Simulation summary

formula; case; method; energy of the quartet relative to the sextet [kJ/mol]
gaseous Mn(nacnac)2; nacnac: N,N'-dimethyl-2,4-pentanediiminato; r²SCAN-D4//PBE0-D3(BJ); 38.5